Computed values

According to LAK, the (110) surface of zinc-blende CdSe (space group F-43m) (8.8 Å film) has an electron affinity χ of 4.2 eV. Measurements on CdSe (wurtzite, P63mc) find an electron affinity of 4.95 eV (300 K).